Simulation summary

Within revTPSS, AlN in P63/mmc (+1.5% uniaxial strain along [11-20]) (remark: doubtful) is found to have an electron effective mass of 0.42 m0.
Within GGA-PBEsol, Sr2InNbO6 in Fm-3m (remark: doubtful) is found to have a hole eff. mass (directional harmonic avg.) of 1.284 m0.
Within HSE06, a two-dimensional structure of MnCdCl4 is found to have a computed bandgap of 4.64 eV.
Within r²SCAN, CuIn in P3m1 is found to have a computed bandgap of 0.00 eV.
A two-dimensional structure of NbSe2 (in-plane uniaxial ε = +1.5%, ⊥ shortest lattice translation) was studied in optB88-vdW, where its lowest zone-center optical phonon frequency (negative if imaginary) equals 121.1 1/cm.
Na4MoWO8 in F-43m (+1.2% uniaxial strain along [110]) was studied in optB88-vdW (remark: doubtful), where its electron effective mass equals 7.42 m0.
orthorhombic tridymite (SiO2) in C2221 was studied in LDA, where its E_form equals -3.14 eV/atom. Experimentally, SiO2 (low quartz (α-quartz), P3121) has a formation enthalpy of -910.9 kJ/mol, or -3.147 eV/atom (298 K).
BaPbZnO3 in Imm2 (at 2.5 GPa) was studied in GGA-PBEsol, where its average volume per atom equals 16.0 A^3/atom.